Crystal  Case  Method  Remark  Transition level above valence band of In0.5Ga0.5As (-1/-2) [eV]
an As dangling bond (backed by one Al, one Ga and one In) with added Cl near the interface of Al2O3 on As-terminated In0.5Ga0.5As(001)  0.8 Å into the In0.5Ga0.5As from interface 2, the lower As-terminated (001) face of In0.5Ga0.5As against Al2O3  HISS  one site in one model; a lower structure may be missing; the passivant doesn't stay bonded at the defect; includes a wider rearrangement of the stack; the defect moves or rebonds away from this site; the same calculation in HSE06 missed its lab check  0.33